DFT (r2SCAN) gives a Si dangling bond with three C back bonds near the interface of SiO2 on 4H-SiC{0001} polar faces (0.8 Å into the 4H-SiC from interface 1, the Si face, (0001), of 4H-SiC against SiO2, total charge 0, reaction: Si-H + H′2 → Si-H′ + HH′) (remark: one path at one site in one model; an end point may not be fully relaxed; the products have a lower arrangement; the same calculation in HSE06 missed its lab check) a final-state energy minus the summed energies of the separate neutral passivated site and gas-phase H2 molecule of 0.13 eV.
RPBE predicts that an adsorbed Pt monomer on Co(0001) stretched biaxially by 3% has a closest Co separation at the diffusion saddle point (lowest-barrier hop) of 2.39 Å, an adatom z coordinate at the saddle point of the easiest hop, with the clean surface's topmost atom at z = 0 of 1.87 Å, a Bader charge at the transition state for the most favourable hop of -0.55 e and a magnitude of the adatom's Hirshfeld spin moment at the transition state of the lowest-barrier hop of 0.62 μ_B.
DFT (r2SCAN) predicts that an In atom (bonded to 5 O; to 6 O without the defect; 2.20 Å from the defect) at an O vacancy (charge 0; the missing O was bonded to 1 In and 3 Zn; nearest metals Zn at 1.8 Å, Zn at 1.9 Å, In at 2.2 Å, Zn at 2.8 Å and Zn at 3.4 Å) in amorphous ternary oxide containing indium and zinc in a mole ratio of 1 to 3 (remark: such values missed their lab check, which had only other elements; a learned potential made the glass) has an indium-115 quadrupolar coupling C_Q of -285 MHz and a quadrupolar asymmetry of 0.47.
r2SCAN+rVV10 predicts that polar orthorhombic (Pca21) Hf0.75Zr0.25O2 with Ge on 6.25% of the cation sites (stress-free, Hf23Zr7Ge2O64 SQS supercell, one configuration) has an effective coordination number of O of 3.2 and an average bond distance of O to its bonded neighbors of 2.107 Å.
ωB97M-V/SMD//B3LYP-D4 predicts that the third transition state (TS3) in the aqueous Br2 oxidation of the In-Sb bond of the In(OH)2(H2O)-SbH2 cluster model of InSb (3 further explicit waters, etchant at 1 mol/L, multistep oxidation; at this point: In-Sb breaks) has an In-Sb Wiberg bond order (bond to the leaving group) of 0.16, an IAO charge on the central In atom of 1.62 e and a q_IAO(leaving Sb) of 0.71 e.
DFT-PBEsol predicts that the band of the antisymmetric Zr-O stretch of OH bonded to two Zr (2 modes per cell) at the reacting site after the step O-H* + MoO2Cl2 → O-MoO2Cl* + HCl on hydroxylated monoclinic ZrO2(001), with 7.5 bridging OH per nm² (1.1 nm² cell) (remark: the product may have lower forms) has an average interatomic distance in the bonds that stretch of 2.099 Å.
r2SCAN ΔSCF on r2SCAN+rVV10 geometries gives a C atom (in C5H12AlO; bonded to 3 H and Al) of reacted AlMe2(OiPr) (split into C5H12AlO (on Ta) and H (on Ta)) on clean Ta(110) surface (adsorbate coverage of 0.81 per nm²) (remark: not checked against measurements; other products may be lower) an initial-state part of the C 1s shift (relative to C bonded to 3 H and Al in gaseous AlMe2(OiPr), after adding the adsorbate-free surface's work function) of 0.96 eV.
ωB97X-D3(BJ) gives the TS of the silylation GeH4(g) + SiHCl3(g) → GeH3SiCl3(g) + H2(g) (S = 0 pathway) a hydrogen–hydrogen separation in the developing bond of 1.16 Å and a Mayer bond order of the forming H-H bond of 0.26.
DFT-PBEsol gives a supported Co_5 cluster on a single layer of MoTe2 (before reaction with the surface) (remark: the same calculation in r2SCAN+rVV10 missed its lab check; an atom lies within the surface; rests on an intact structure that is metastable against reacting with the surface; the flat form isn't level) a total energy difference, heaped or upright configuration minus flat-lying configuration of -1.00 eV.
PBEsol ΔSCF on r2SCAN+rVV10 geometries gives a C atom (in C8H12Pt; bonded to 3 C) of reacted Pt(MeCp)Me3 (split into C9H15Pt (on N and Si) and H (on N)) on bare β-Si3N4 (0001) surface (adsorbate coverage of 0.67 per nm²) (remark: its lab check passed, but had no case like this; the surface is metastable, as it has a lower form; other products may be lower; less sure, as electrons probably drifted into a level that the hole pulls down) a C 1s core ionization energy (relative to the vacuum level of the surface with no adsorbate, calibrated using one experimental peak) of 290.73 eV.
LAK on r2SCAN geometries predicts that the P6₃mc phase of GaN with 1.39% of its gallium atoms replaced by boron (6.1×10²⁰ cm⁻³) (regularly spaced neutral dopants, constrained to the pristine r2SCAN cell, no SO coupling) (remark: the same calculation in HSE06 missed its lab check) has a theoretical E_g(doped) − E_g(undoped), taken between host-like band edges of -0.029 eV.
r2SCAN+rVV10 predicts that the band of the C-C stretch of CH bonded to two C and Ru (mixed with the skeletal bend at Ru bonded to two C and 9 Ru; bend of CH bonded to two C and Ru; the 3rd highest in wavenumber of 4 such; one mode per cell) at the reacting site after the step C5H5* → C5H4* + H* (earlier: Cp is adsorbed alone) on clean Ru(0001) surface (cell area 1.0 nm²) (remark: not checked against measurements; the product may have lower forms) has an integrated IR absorption intensity per cell, polarised along the surface normal of 0.6 km/mol.
r2SCAN+rVV10 gives Gd on the Mo site in 3R-molybdenum(IV) sulfide a net atomic charge of Gd from Bader analysis, defect charge state -1 of 1.62 e, a net atomic charge of Gd from Bader analysis, defect charge state -2 of 1.59 e and a net atomic charge of Gd from Bader analysis, defect charge state -3 of 1.56 e.
r2SCAN+rVV10 predicts that the etch step HF(g) → F (on 1 In) + H (on 1 O) (HF splitting its H-F bond, starting over In and O) on fluorinated bixbyite In2O3(111), with 10.1 F per nm² (1.78 nm² cell) (remark: the surface has many forms, and lower ones may exist) has a F-H separation at the saddle point (bond broken in the reaction) of 1.08 Å and a lower bound on the imaginary-mode wavenumber of the transition state of 198 cm-1.
RPBE//rev-vdW-DF2 predicts that the dissociation of SiHOC(CF3)(CHC(CF3)(O))* into hfac* and SiH* on the Ir(100) surface (hfac: hexafluoroacetylacetonate) has an intrinsic activation energy of the surface step, from the adsorbed reactant of 0.41 eV.
r2SCAN+rVV10 gives the reaction Si-H* + Fe(iPr-amd)2 → Si-Fe(iPr-amd)* + HiPr-amd (ligand exchange on a hydrogen-ended surface; iPr-amd = N,N'-diisopropylacetamidinato) on Si(100) (2×1) surface with two H per dimer, one on each dimer atom (1.18 nm² surface cell) (remark: not checked against measurements) a ΔE‡_overall, largest rise from any state to a subsequent one, desorption step included of 1.52 eV.
rev-vdW-DF2 on r2SCAN+rVV10 geometries gives one Ca atom on free-standing monolayer 1T-SnS2 with two S vacancies, one in each face and as close as they can be (remark: the same calculation in r2SCAN+rVV10 missed its lab check) an adsorption energy at the most stable site, relative to the isolated atom (positive = bound) of 4.53 eV and an energy at the most stable site relative to an adatom on the pristine sheet of -0.63 eV.
DFT-PBEsol gives the band of the bend of OH bonded to Ge (the higher in wavenumber of 2 such; one mode per cell) at the reacting site after the step Ge-O-H* + HfCl4 → Ge-O-HfCl3* + HCl (earlier: GeCl4 binds at O-H and loses Cl as HCl, then H2O replaces the grafted group's Cl with OH, releasing HCl (three times)) on α-cristobalite SiO2(101) surface with 4.9 single silanol groups per nm² (cell area 1.6 nm²) (remark: such values missed their lab check in r2SCAN+rVV10; the product may have lower forms) a harmonic frequency of 1296 cm-1.
DFT-PBEsol gives Sb solute atom at the Σ9 (221) symmetric tilt grain boundary about the [1-10] axis in body-centred cubic Mo (0.89 nm² per solute atom) (remark: only its sign in r2SCAN was checked against measurements) a Rice-Wang strengthening energy per solute atom (positive = strengthening, negative = embrittling), solute in its most stable site on either fracture surface of -2.32 eV.
hybrid DFT (HSE06) gives Te on Si's site near the interface of pseudomorphic Si0.75Ge0.25 on Si(001) (2.1 Å into the Si0.75Ge0.25 from interface 1, at a site bonded to 4 Si, Fermi level at the VBM of Si0.75Ge0.25, against trigonal Te and Si) (remark: one site in one model; includes a wider rearrangement of the stack; not checked against measurements) a formation energy of the defect with charge q = +2 of 1.04 eV, a formation energy of the defect with charge q = +1 of 1.55 eV and a formation energy of the defect with charge q = 0 of 2.28 eV.
r2SCAN on HSE06 geometries predicts that a pair made of a La-site vacancy and Hf on the La site in A-type lanthanum(III) oxide (charge +1, spin 1/2, about C1 symmetry, nucleus: La with 7 O at 2.26 to 2.81 Å, 3.35 Å from the atom with the most spin) (remark: a lower, rearranged state exists; the isotropic part lacks core polarization) has a ¹³⁹La isotropic hyperfine coupling constant of 17.9 MHz and a ¹³⁹La dipolar hyperfine term A_dip (A∥ = A_iso + 2A_dip) of 12.5 MHz.
hybrid DFT (HSE06) predicts that N on Ge's site next to interstitial O in diamond-cubic Ge (space group Fd-3m) (at the measured lattice, charge 0, spin 1/2, about C1 symmetry) has a combined contribution of all germanium atoms to the net spin magnetisation of 0.90 electrons, a combined contribution of all nitrogen atoms to the net spin magnetisation of 0.10 electrons and a combined contribution of all oxygen atoms to the net spin magnetisation of 0.01 electrons.
LAK on r2SCAN geometries predicts that an In atom (bonded to 5 O and 1 H; to 5 O without the defect; 2.25 Å from the defect) at interstitial H (charge -1; as H on metal; nearest metals Ga at 1.7 Å, In at 2.3 Å, Ga at 2.9 Å, Ga at 3.2 Å and In at 3.3 Å) in amorphous ternary oxide containing indium and gallium in a mole ratio of 3 to 1 (remark: such values missed their lab check, which had only other elements; a learned potential made the glass; usually not the lowest form at this charge) has an indium-115 quadrupolar coupling C_Q of -119 MHz.
DFT (r2SCAN) predicts that an O atom (bonded to 3 In and 1 Zn; 3.23 Å from the defect) at an O vacancy (charge +2; the missing O was bonded to 1 In and 2 Ga; nearest metals Ga at 1.9 Å, In at 2.0 Å, Ga at 2.2 Å, In at 2.9 Å and Ga at 3.6 Å) in a-InGaZnO (In:Ga:Zn = 2:3:1) (remark: not checked against measurements; a learned potential made the glass; includes a lasting rearrangement of the glass; without the cell's charged background, about 0.2 eV higher per unit of positive charge; with the core hole its sign may differ) has an initial-state O 1s core-level binding energy shift relative to the O average in the defect-free film of -0.32 eV and a ΔE_B(O 1s, initial state) with respect to the same site in the defect-free cell of -0.03 eV.